r2SCAN run on AgInSn (space group F-43m, cubic) finished: a-axis lattice constant = 6.668 Å
r2SCAN run on Ni3Cu3Al2 (space group P3m1) finished: a-axis lattice constant = 2.614 Å, unit-cell edge length c = 16.07 Å
r2SCAN run on Cu2SiTe4 (space group I-42m, tetragonal), I_Te, dopant: I, 3.12% finished: a-axis lattice constant = 5.950 Å, unit-cell edge length c = 11.03 Å, mean dopant–neighbour distance over the 3 closest atoms = 2.649 Å, atomic volume change ΔΩ/Ω0 = 0.641 %
r2SCAN run on SnGe2SiSe8 (space group P-4, tetragonal), Te_Se (next to 1 Ge and 1 Si), substituted fraction x = 1/16 finished: a-axis lattice constant = 6.026 Å, unit-cell edge length c = 9.739 Å, mean dopant–neighbour distance over the 2 closest atoms = 2.541 Å, atomic volume change ΔΩ/Ω0 = 2.050 %
r2SCAN run on Sc3Ir2Cu (space group P4/mmm, tetragonal) finished: a-axis lattice constant = 3.162 Å, unit-cell edge length c = 10.04 Å
r2SCAN run on TiCoNi6 (space group P4/mmm, tetragonal) finished: a-axis lattice constant = 5.006 Å, unit-cell edge length c = 3.529 Å
r2SCAN run on orthorhombic AgCNS (space group Pnnm, orthorhombic), Co_Ag, substituted fraction x = 1/8 finished: a-axis lattice constant = 6.833 Å, unit-cell parameter b = 11.13 Å, unit-cell edge length c = 4.143 Å, mean nearest-neighbor distance dNN of the dopant site = 1.893 Å, atomic volume change ΔΩ/Ω0 = -2.861 %
r2SCAN run on ordered Hf0.25Ti0.75O2 (space group Immm, orthorhombic), F_O (site 2 of 3), substituted fraction x = 1/32 finished: a-axis lattice constant = 6.068 Å, unit-cell parameter b = 6.542 Å, unit-cell edge length c = 6.659 Å, mean dopant–neighbour distance over the 3 closest atoms = 2.177 Å, atomic volume change ΔΩ/Ω0 = 0.700 %
r2SCAN run on PtGeTe (space group P213, cubic) finished: a-axis lattice constant = 6.296 Å, density = 10.52 g/cc, mean nearest-neighbour distance = 2.580 Å, smallest interatomic separation = 2.538 Å
r2SCAN run on TaNbRu4Co2 (space group Pmm2, orthorhombic) finished: a-axis lattice constant = 3.791 Å, unit-cell parameter b = 3.813 Å, unit-cell edge length c = 7.543 Å
HSE06 run on CsCaI3 (space group R-3c, rhombohedral) finished: a-axis lattice constant = 8.792 Å, unit-cell edge length c = 21.06 Å
r2SCAN run on In3Ga2AlSb6 (space group P-4m2, tetragonal), Tl_In (site 2 of 2), substituted fraction x = 1/6 finished: a-axis lattice constant = 4.494 Å, unit-cell edge length c = 19.12 Å, mean dopant–neighbour distance over the 4 closest atoms = 2.855 Å, atomic volume change ΔΩ/Ω0 = 0.469 %
HSE06 run on Rb2NaMnH6 (space group P-3m1, trigonal) finished: a-axis lattice constant = 6.041 Å, unit-cell edge length c = 5.609 Å, density = 2.388 g/cc, mean nearest-neighbour distance = 1.982 Å, smallest interatomic separation = 1.681 Å
PBEsol run on MnFePtNi (space group Imm2) finished: a-axis lattice constant = 3.614 Å, unit-cell parameter b = 3.664 Å, unit-cell edge length c = 7.294 Å
PBEsol run on TiCoNi2 (space group P4/mmm, tetragonal), Ir_Co, substituted fraction x = 1/8 finished: a-axis lattice constant = 3.524 Å, unit-cell edge length c = 3.650 Å, mean dopant–neighbour distance over the 12 closest atoms = 2.561 Å, atomic volume change ΔΩ/Ω0 = 1.359 %
r2SCAN run on open-framework Si (Si24), Be_Si (site 2 of 3), dopant: Be, 1.67% finished: a-axis lattice constant = 3.779 Å, unit-cell parameter b = 10.73 Å, unit-cell edge length c = 12.74 Å, mean dopant–neighbour distance over the 4 closest atoms = 2.279 Å, atomic volume change ΔΩ/Ω0 = -0.815 %
r2SCAN run on Hf5TiN5 (space group C2/m, monoclinic) finished: a-axis lattice constant = 9.977 Å, unit-cell parameter b = 4.524 Å, unit-cell edge length c = 6.309 Å, density = 12.45 g/cc, mean nearest-neighbour distance = 2.194 Å, β angle of the conventional unit cell = 108.8 degrees
PBEsol run on Cs3RbAu2Sb2 (space group Pm, monoclinic), Se_Sb (site 2 of 2), substituted fraction x = 1/8 finished: a-axis lattice constant = 6.542 Å, unit-cell parameter b = 6.954 Å, unit-cell edge length c = 7.261 Å, mean dopant–neighbour distance over the 2 closest atoms = 2.639 Å, atomic volume change ΔΩ/Ω0 = -1.648 %
r2SCAN run on Cd3Zn4Te7 (space group P1, triclinic), As_Te (site 3 of 7), substituted fraction x = 1/14 finished: a-axis lattice constant = 4.375 Å, unit-cell parameter b = 7.675 Å, unit-cell edge length c = 13.43 Å, mean dopant–neighbour distance over the 4 closest atoms = 2.549 Å, atomic volume change ΔΩ/Ω0 = -1.816 %
r2SCAN run on ScZr3Ru4 (space group R-3m, rhombohedral) finished: a-axis lattice constant = 4.588 Å, unit-cell edge length c = 22.47 Å, density = 8.789 g/cc, mean nearest-neighbour distance = 2.796 Å, smallest interatomic separation = 2.789 Å
r2SCAN run on V3Sn (space group P4/mmm, tetragonal), In_Sn, substituted fraction x = 1/8 finished: a-axis lattice constant = 4.149 Å, unit-cell edge length c = 3.498 Å, mean dopant–neighbour distance over the 12 closest atoms = 2.793 Å, atomic volume change ΔΩ/Ω0 = -0.029 %
PBEsol run on ordered Sn0.25Si0.25Ge0.5 (space group P3m1, trigonal) finished: a-axis lattice constant = 4.074 Å, unit-cell edge length c = 13.71 Å
r2SCAN run on TaMoSe4, sheet finished: a-axis lattice constant = 3.398 Å, unit-cell parameter b = 11.74 Å, thickness between the outermost atoms = 3.398 Å
r2SCAN run on TaNb2SiC4 (space group P3m1) finished: a-axis lattice constant = 3.295 Å, unit-cell edge length c = 11.23 Å
r2SCAN run on Pb2SnSe2Te (space group P-3m1) finished: a-axis lattice constant = 4.415 Å, unit-cell edge length c = 10.81 Å
r2SCAN run on Ca2ZrPt3Ge4 (space group P-4m2, tetragonal), As_Ge (site 2 of 3), dopant: As, 12.5% finished: a-axis lattice constant = 4.240 Å, unit-cell edge length c = 11.02 Å, mean dopant–neighbour distance over the 4 closest atoms = 2.527 Å, atomic volume change ΔΩ/Ω0 = 0.688 %
r2SCAN run on SrCaMnSe3 (space group Cmcm), P substituting for Se (6-fold site), 1 in 18 (remark: not the ground state) finished: a-axis lattice constant = 4.187 Å, unit-cell parameter b = 13.75 Å, unit-cell edge length c = 11.12 Å, mean dopant–neighbour distance over the 2 closest atoms = 2.379 Å, atomic volume change ΔΩ/Ω0 = -0.725 %
r2SCAN run on Ti5Mo3 (space group P4/mmm, tetragonal) finished: a-axis lattice constant = 3.222 Å, unit-cell edge length c = 12.54 Å, density = 6.725 g/cc, mean nearest-neighbour distance = 2.683 Å, smallest interatomic separation = 2.646 Å
HSE06 run on InAl4N2P3 (space group R3m, rhombohedral) finished: a-axis lattice constant = 3.642 Å, unit-cell edge length c = 44.83 Å, density = 3.324 g/cc, mean nearest-neighbour distance = 2.107 Å, smallest interatomic separation = 1.871 Å
PBEsol run on Ru2NiCu5 (space group P3m1) finished: a-axis lattice constant = 2.572 Å, unit-cell edge length c = 16.67 Å, density = 10.06 g/cc, mean nearest-neighbour distance = 2.521 Å, smallest interatomic separation = 2.495 Å
r2SCAN run on NbZn2Al (space group P4/mmm, tetragonal) finished: a-axis lattice constant = 3.891 Å, unit-cell edge length c = 3.970 Å
r2SCAN run on Pd12In3Sn (space group P4/mmm, tetragonal), Zn_In (site 1 of 2), substituted fraction x = 1/6 finished: a-axis lattice constant = 3.998 Å, unit-cell edge length c = 15.83 Å, mean dopant–neighbour distance over the 12 closest atoms = 2.780 Å, atomic volume change ΔΩ/Ω0 = -1.082 %